{"formula": "Mg₂AgO₆I", "sg": "R3, No. 146", "case": "Cd_Ag, 1 in 4", "xc": "r2SCAN", "cell parameter a [Å]": 5.310, "unit cell dimension c [Å]": 14.51, "mean dopant–neighbour distance over the 3 closest atoms [Å]": 2.215, "relative change in volume per atom [%]": 0.188}
{"formula": "CaPt3PdB", "sg": "P6/mmm", "case": "Cu substituting for Pd, 1 in 6", "xc": "r²SCAN+SOC", "substitutional energy [eV]": 0.1}
{"formula": "MnFe3Ni", "sg": "I4mm", "case": "(110) surface, 7.9 Å film", "xc": "WC", "DOS near EF (about ±0.2 eV) [states/eV per atom]": 1.396, "spin polarization near EF [%]": -19.01, "maximum local spin moment [μ_B]": 2.838}
{"formula": "RbInPo", "sg": "Cmcm, No. 63", "case": "(001)-oriented surface, 8.3 Å film", "xc": "HSE06", "electron affinity (EA) [eV]": 2.7}
{"formula": "Mg₂YPd₅", "sg": "I4/mmm, No. 139", "case": "Nᵢ⁰, 32-atom cell", "xc": "PBEsol", "DOS near EF (about ±0.4 eV) [states/eV per atom]": 0.307}
{"formula": "In3Al2N3P2", "sg": "Cm", "case": "(010) surface, 7.2 Å film", "xc": "optB88-vdW", "ionization potential (IP) [eV]": 5.2}
{"formula": "In2GaTe3", "sg": "I4/mmm", "case": "(110) surface, 9.1 Å film", "xc": "r2SCAN", "remark": "doubtful", "DOS near EF (about ±0.2 eV) [states/eV per atom]": 0.372}
{"formula": "La3Pd", "sg": "Pnma", "case": "(100) surface, 7.2 Å film", "xc": "SevenNet-l3i5 (machine-learned potential)", "specific surface energy [J/m²]": 0.5}
{"formula": "Sr2ZrTiO6", "sg": "I4/m", "case": "(100) surface, 8.4 Å film", "xc": "MACE-MPA-0 (machine-learned potential)", "specific surface energy [J/m²]": 1.0}
{"formula": "Mg₄Ag₂Cu", "sg": "R-3m, No. 166", "xc": "MS1", "DOS near EF (about ±0.4 eV) [states/eV per atom]": 0.322}
{"formula": "LaGaTeSe", "sg": "Pm, No. 6", "xc": "BLYP", "formation enthalpy [eV atom⁻¹]": -1.3}
{"formula": "CaRh₂Si₂", "sg": "I4/mmm, No. 139", "case": "(100)-oriented surface, 6.1 Å film", "xc": "PBEsol", "specific surface energy [J/m²]": 1.8}
{"formula": "In6Al3GaP10", "sg": "C2", "xc": "r2SCAN", "formation enthalpy [eV atom⁻¹]": -0.5}
{"formula": "Zr₂InN", "sg": "Cmcm, No. 63", "case": "(001)-oriented surface, 6.9 Å film", "xc": "HSE06", "DOS near EF (about ±0.2 eV) [states/eV per atom]": 0.487}
{"formula": "RbAuZnS2", "sg": "C2/m", "case": "Br substituting for S, 1 in 12", "xc": "HSE06", "calculated largest energy gap near the Fermi level [eV]": 1.188, "calculated gap between the highest occupied and lowest unoccupied levels [eV]": 0.793, "net μ_spin per cell [μ_B]": 1, "maximum local spin moment [μ_B]": 0.190}
{"formula": "ε-Fe2N-type W₂C", "xc": "WC", "DOS near EF (about ±0.4 eV) [states/eV per atom]": 0.556}
{"formula": "K₂Te₃", "sg": "Pnma, No. 62", "xc": "HSE06", "calculated largest energy gap near the Fermi level [eV]": 1.351, "calculated gap between the highest occupied and lowest unoccupied levels [eV]": 1.351}
{"formula": "Y3Cu2In3", "sg": "P-62m", "case": "(10-10) surface, 19.4 Å film", "xc": "HSE03", "workfunction [eV]": 3.4}
{"formula": "CdAtCl", "sg": "C2", "xc": "optB86b-vdW", "remark": "doubtful: it includes the strain energy of another functional's geometry", "CdAt₂–CdCl₂ mixing energy (I-42d endmembers as reference) [meV/atom]": 13.11}
{"formula": "NiSnSb", "sg": "R-3m, No. 166", "xc": "HSE06", "bulk modulus B0 [GPa]": 93}
{"formula": "InGaAsSb", "sg": "P-4m2, No. 115", "case": "Cuᵢ⁰, 32-atom cell, from the pure elements", "xc": "HSE06", "remark": "doubtful: it includes the strain energy of another functional's geometry", "ΔEf [eV]": 1.4}
{"formula": "Y₂IrPdC", "sg": "P4/mmm, No. 123", "case": "Va_Pd⁰, 40-atom cell, from the pure elements", "xc": "OFR2", "remark": "doubtful: it includes the strain energy of another functional's geometry", "ΔEf [eV]": 1.4}
{"formula": "ScTiSi", "sg": "P4/nmm, No. 129", "case": "Ta_Ti, 1 in 8", "xc": "OFR2", "substitutional energy [eV]": 0.1}
{"formula": "La₅GaTe₈", "sg": "I-4, No. 82", "xc": "HSE06", "calculated largest energy gap near the Fermi level [eV]": 1.458, "calculated gap between the highest occupied and lowest unoccupied levels [eV]": 1.458}